amorphous Al2O3 surface bearing 7.2 OH groups per nm², reaction O-H* + GaMe3 → O-GaMe2* + CH4 (GaMe3 = trimethylgallium), in-plane cell area 1.11 nm², pressure of the gas 10 Pa
functional: transition-state theory on optB88-vdW//r²SCAN+rVV10
remark: not checked against measurements; one patch of a glass that a learned potential made; the slab has a lower form
Ea,des of the gaseous product at 250 °C (Arrhenius): 0.15 eV
log10 of the rate coefficient for desorption of the gaseous product in s⁻¹ at 250 °C: 11.1

methylated amorphous SiO2 with 2.8 Si-CH3/nm² and 1.4 OH/nm² (model of SiOCH), reaction O-H* + Ru(acac)2(CO)2 → O-Ru(acac)(CO)2* + Hacac (Ru(acac)2(CO)2 = bis(acetylacetonato)dicarbonylruthenium) at a full inhibitor layer of (dimethylamino)trimethylsilane (bound by SiMe3(NMe2) + H* → SiC3H9* + C2H7N; 0.7 per nm²), in-plane cell area 1.45 nm², pressure of the gas 10 Pa
functional: transition-state theory on optB88-vdW//r²SCAN+rVV10
remark: not checked against measurements; one patch of a glass that a learned potential made; the slab may have a lower form; with estimated vibrations
Ea,des of the gaseous product at 250 °C (Arrhenius): 1.36 eV
log10 of the rate coefficient for desorption of the gaseous product in s⁻¹ at 250 °C: 5.7

amorphous Si3N4 with 4.3 NH2 and 4.3 NH per nm², reaction N-H* + AlMe2(OiPr) → N-AlMe2* + iPrOH (AlMe2(OiPr) = isopropoxodimethylaluminium), 1.16 nm² cell, gas at 10 Pa
functional: transition-state theory on rev-vdW-DF2//r²SCAN+rVV10
remark: not checked against measurements; its edge-sharing tetrahedra may be unusually reactive; one patch of a glass that a learned potential made; the slab has a lower form
Ea,des of the gaseous product at 250 °C (Arrhenius): 0.79 eV
log10 of the rate coefficient for desorption of the gaseous product in s⁻¹ at 250 °C: 9.8

amorphous HfO2 surface bearing 6.7 OH groups per nm², reaction O-H* + GaMe3 → O-GaMe2* + CH4 (GaMe3 = trimethylgallium), in-plane cell area 1.19 nm², pressure of the gas 10 Pa
functional: transition-state theory on ωB97M-V//r²SCAN+rVV10
remark: not checked against measurements; one patch of a glass that a learned potential made
Ea,des of the gaseous product at 250 °C (Arrhenius): 0.12 eV
log10 of the rate coefficient for desorption of the gaseous product in s⁻¹ at 250 °C: 11.5

bare Cu(111), reaction [C6H5S]* + HfCp(NMe2)3 → NMe2* + [C6H5S]Hf(C5H5)(NMe2)2 (HfCp(NMe2)3 = (cyclopentadienyl)tris(dimethylamido)hafnium) at a full inhibitor layer of benzenethiol (bound by PhSH → C6H5S* + ½ H2; 5.4 per nm²), less one molecule per cell,, 1.48 nm² cell, gas at 10 Pa
functional: transition-state theory on rev-vdW-DF2//r²SCAN+rVV10
remark: not checked against measurements; a surface atom is drawn up, over an unknown barrier; the separated products may be too high; with estimated vibrations
Ea,des of the gaseous product at 250 °C (Arrhenius): 1.15 eV
log10 of the rate coefficient for desorption of the gaseous product in s⁻¹ at 250 °C: 7.1